Calculated properties

Formula	Space group	Case	Theory	Remark	Result
W_4 on β-Mo2N-structured tetragonal W2N(001), bare surface	-	unreacted with the surface	r²SCAN+rVV10	this method missed its lab check; rests on an intact structure that is metastable against reacting with the surface; the slab's magnetism may be an artefact; the surface is metastable, as it has a lower form	energy of the heaped or upright form less the flat-lying form 1.41 eV
carbon-doped GaAs (F-43m) with a dopant concentration of 3.4×10²⁰ atoms/cm³ (1.56% of the gallium replaced)	-	periodic array of neutral dopants, at the undoped r2SCAN lattice, no spin-orbit coupling	TASK on r²SCAN geometries	not checked against measurements	shift of the valence band edge on doping (aligned at the host's cores) -0.009 eV; spectral weight kept by the valence band edge 98 %; share of the valence band edge on C 0.2 %
Mo-doped SnO2 (P42/mnm, 2.08% of Sn sites substituted, 5.7×10²⁰ cm⁻³)	-	periodic array of neutral dopants, at the undoped r2SCAN lattice, no spin-orbit coupling	TASK on r²SCAN geometries	not checked against measurements	calculated mean energy of the second-lowest majority-spin impurity band in the gap (above the valence band edge) 2.53 eV; calculated bottom of the second-lowest majority-spin impurity band in the gap (above the valence band edge) 2.53 eV; calculated top of the second-lowest majority-spin impurity band in the gap (above the valence band edge) 2.54 eV; filling of the second-lowest majority-spin impurity band in the gap 99 %; share on Mo of the second-lowest majority-spin impurity band in the gap 72 %; share on Mo's neighbors of the second-lowest majority-spin impurity band in the gap 19 %
a-InGaZnO4 at a low density of 5.24 g/cm³	-	O atom (bonded to 1 In, 1 Ga and 2 Zn at 1.86 to 2.22 Å), defect-free, quenched sample 2	r²SCAN with semicore states	such values missed their lab check; a learned potential made the glass	quadrupole coupling C_Q of ¹⁷O -3.65 MHz
a free-standing (001) film of 6 cation layers cut from anatase (I41/amd) TiO2	-	2×2 cell, with 1 × (O replaced by 2 Cl) on each face per 57 Å² cell	one-shot HSE06 on r²SCAN+rVV10 orbitals and geometries	not checked against measurements; these methods wrongly put other TiO2 phases below rutile	energy relative to the bulk rutile (P42/mnm) phase and free HCl and H2O at 0 K 93.7 meV per cation; energy of the crystal that it was cut from relative to the bulk rutile (P42/mnm) phase -90.5 meV per cation
a-InGaO (In:Ga = 1:1)	-	In atom (bonded to 5 O; 3.36 Å from the defect) at interstitial H (charge -1; as a hydroxyl; nearest metals Ga at 2.5 Å, Ga at 2.5 Å, Ga at 2.5 Å, In at 2.5 Å and Ga at 3.1 Å)	r2SCAN	not checked against measurements; a learned potential made the glass; metals trap two of the electrons, and in HSE06 such forms are almost never as stable as charge +1; includes a lasting rearrangement of the glass; without the cell's charged background, about 0.2 eV higher per unit of positive charge; with the core hole its sign may differ	initial-state In 1s binding-energy shift (relative to its element's mean in the defect-free film) -0.21 eV; initial-state In 1s binding-energy shift (relative to the same atom without the defect) -0.26 eV
Mo + Pd system (two neutral atoms in free space)	-	lowest electronic state found	scalar-relativistic r²SCAN	-	highest occupied orbital energy (0.3 Å apart) -5.06 eV; highest occupied orbital energy (0.35 Å apart) -3.75 eV; highest occupied orbital energy (0.4 Å apart) -4.11 eV; highest occupied orbital energy (0.45 Å apart) -3.97 eV; highest occupied orbital energy (0.5 Å apart) -3.92 eV; highest occupied orbital energy (0.6 Å apart) -4.33 eV
ZnO:Si (P6₃mc) with [Si] = 8.8×10²⁰ cm⁻³ (2.08% of Zn sites)	-	periodic array of neutral dopants, at the undoped r2SCAN lattice, no spin-orbit coupling	r2SCAN	not checked against measurements	Fermi level above the conduction band edge 1.459 eV
asymmetric CSL boundary of fcc Rh with an C interstitial, Σ75, 52.2°, (3 -4 0)/(2 -11 10)	-	site ranked 2 of 141 from the most stable by a learned potential, 0.92 solute atoms per nm²	LAK + Landauer transport	the same calculation in r2SCAN missed its lab check on pure metals' clean boundaries	specific resistance added to the clean boundary's 0.019 fΩ m²; specific resistance 0.422 fΩ m²; mean electron reflection probability (incident from the (3 -4 0) grain) 49.9 %; mean electron reflection probability (incident from the (2 -11 10) grain) 49.5 %; Landauer conductance per area 1.178 ×10¹⁵ S/m²
tetragonal BaTiO3(001) thin film (space group P4mm) with platinum (001) top and bottom electrodes shorted together	-	17 cation planes thick, ending in TiO2, at -3% biaxial strain, fcc Pt strained to fit the film, abrupt single-domain model	TASK on r²SCAN+rVV10 geometries	the same calculation in r2SCAN+rVV10 missed its lab check; a band edge is near the Fermi level in r2SCAN+rVV10, so carriers may spill into the film; includes any change in the interface's bonding	change in the electron barrier on polarization switching (pointing away from the electrode minus toward it) 0.68 eV
reaction Ru(tmm)(CO)3* + O* → Ru(CO)3* + CH2C(CH2)CH2O* on Ru(0001) precovered with 5.0 O per nm²	-	1.59 nm² cell, tmm: trimethylenemethane	rev-vdW-DF2	this method missed its lab check on clean surfaces' barriers; the barrier may be too low, as DFT didn't follow the whole path; DFT didn't follow the whole path; the saddle is mainly another motion than the bond's breaking	activation barrier from the separately adsorbed reactants 1.36 eV
(111) surface of cubic bixbyite In2O3, initially clean, following adsorption of 6.8 HBr nm⁻²	-	1.78 nm² cell	rev-vdW-DF2//r²SCAN+rVV10	a rebuilt layer, which a real surface needn't reach	shift of the vacuum level from the unmodified surface (against the potential deep in the slab) 1.34 eV
OH-terminated amorphous HfO2 (6.7 OH nm⁻²)	-	reaction O-H* + HfCp2Cl2 → O-Hf(C5H5)Cl2* + CpH (HfCp2Cl2 = dichlorobis(cyclopentadienyl)hafnium) at a full inhibitor layer of butanethiol (bound by BuSH + OH* → C4H9S* + H2O; 3.3 per nm²), 1.19 nm² cell	HSE06-D3(BJ)//r²SCAN+rVV10	not checked against measurements; a surface atom is drawn up, over an unknown barrier; one patch of a glass that a learned potential made	reaction energy (from the separated reactants to the adsorbed products) 0.20 eV; reaction energy (from the separated reactants to the separated products) 0.44 eV
hydrogen-passivated silicon (110) surface outside the reaction site	-	reaction Ge2H6(g) → GeH3* + GeH3* (dissociative adsorption) at two bonded surface atoms (bare Ge and bare Ge), 1.25 nm² cell	rev-vdW-DF2//r²SCAN+rVV10	r2SCAN+rVV10 missed its lab check on barriers	activation barrier (from the adsorbed state) 0.74 eV; transition-state energy (relative to the separated reactants) 0.33 eV; overall barrier (largest rise from any state to a later one) 0.74 eV
decomposition of surface-bound Al(CH3)Cl to surface-bound Al(CH3) and chlorine adatom on W(110)	-	-	rev-vdW-DF2	-	Al-Cl distance in the transition state (breaking bond) 3.41 Å; magnitude of the transition state's imaginary frequency (rigid slab) 47 cm-1; net Bader charge on the adsorbate in the transition state 0.07 e; zero-point correction to the forward barrier -0.01 eV
nitrided SiO2 on 4H-SiC(11-20)	-	model's 2 C atoms bonded to three Si and one H in the 4H-SiC in a stack	PBEsol on HSE06 geometries	atoms' shifts narrowly missed their lab check; one small model of the interface	mean initial-state C 1s binding-energy shift (relative to the mean line inside the 4H-SiC) -0.07 eV; lowest initial-state C 1s binding-energy shift (relative to the mean line inside the 4H-SiC) -0.10 eV; highest initial-state C 1s binding-energy shift (relative to the mean line inside the 4H-SiC) -0.05 eV
gaseous Mo(O)MeCl	-	name: chloro(methyl)oxomolybdenum	B2GP-PLYP-D3(BJ)//ωB97X-D3(BJ)	the singlet is spin-contaminated, so the true gap is probably about twice this	electronic energy of the singlet relative to the triplet 0.30 eV
C solute at the bcc Mo Σ17(530)[001] STGB	-	1.15 solute atoms per nm²	RPBE	the same calculation in r2SCAN missed its lab check	segregation energy from its most stable site in bulk Mo (negative if bound) (most stable site) -2.02 eV
SiO2 on Si(110)	-	Si dangling bond (backed by three Si, a centre of the Pb family) near the interface, 0.7 Å into the Si from interface 2, total charge 0, reaction: Si• + H2O → Si-OH + H	RPBE	one path at one site in one model; the bonds that change differ from those named; the released atom ends up bonded, not free; not checked against measurements	energy of the transition state relative to the neutral dangling bond alone and H2O in the gas 1.72 eV
B-tantala	-	Ga atom occupying a Ta lattice site	r²SCAN with HSE06 band edges	a further charge may be stable	highest stable charge 0.00 e; lowest stable charge -2 e
[TiO(C2H3O2)2(H2O)2](aq)	-	pentagonal bipyramidal, singlet, ligand bound by 4 carboxyl O; ligand, in any protonation state: acetate	B3LYP-D4/C-PCM with 12 explicit outer waters	-	mean bond length from Ti to the ligand's carboxyl O 2.158 Å; mean bond length from Ti to oxo 1.658 Å; mean bond length from Ti to water 2.164 Å; number of hydrogen bonds donated to the outer waters 4; number of hydrogen bonds accepted from the outer waters 6
amorphous In-Ga-Zn oxide (In:Ga:Zn = 1:1:2)	-	O atom (bonded to 1 In, 1 Ga and 1 Zn; 2.95 Å from the defect) at an O vacancy (charge +2; the missing O was bonded to 2 Ga and 1 Zn; nearest metals Ga at 1.7 Å, Zn at 1.9 Å, Ga at 1.9 Å, Zn at 3.3 Å and In at 3.3 Å)	LAK on r²SCAN geometries	such values missed their lab check; a learned potential made the glass; the structure isn't a minimum in HSE06; includes a lasting rearrangement of the glass	quadrupole coupling C_Q of ¹⁷O 5.00 MHz
diamond cubic Si	Fd-3m	interstitial Fe, charge +1, 3 unpaired electrons, no free-carrier scattering, 1e20 defects/cm³, 300 K, relaxation-time approximation	HSE06 (partly with r²SCAN force constants) + T-matrix and Boltzmann transport	the same calculation in r2SCAN missed its lab check on dopants that give free carriers; leaves out scattering by the defect's spin or reorientation; rough, as its electronic state depends on the k-points	phonon frequency (below which 50% of the heat is carried) 1.5 THz; phonon mean free path (below which 50% of the heat is carried) 1900 nm
gaseous IrH(CO)	-	name: carbonylhydridoiridium	binary-encounter-Bethe (BEB) theory on Hartree-Fock orbitals with an ωB97M-V threshold	not checked against measurements; Hartree-Fock's electronic state may differ from DFT's	electron-impact ionization rate coefficient (Maxwellian electrons, kT = 2 eV) 5e-16 m³/s; electron-impact ionization rate coefficient (Maxwellian electrons, kT = 3 eV) 3.2e-15 m³/s; electron-impact ionization rate coefficient (Maxwellian electrons, kT = 5 eV) 1.7e-14 m³/s; electron-impact ionization rate coefficient (Maxwellian electrons, kT = 10 eV) 7.6e-14 m³/s